Simulation summary

Formula, Case, Method, Remark, Al-Br distance at the transition state (a bond that the reaction forms) [Å], Al-Br distance at the transition state (a bond that the reaction breaks) [Å], Lower bound on the transition state's imaginary frequency [cm-1]
Al(111) with 3.6 Br/nm² on the terrace, "etch step *AlBr + *Br → AlBr2(g) (the Al is an adatom, and takes Br from the terrace), cell area 1.10 nm²", r²SCAN+rVV10, the saddle may be that of another motion, 3.97, 2.49, 22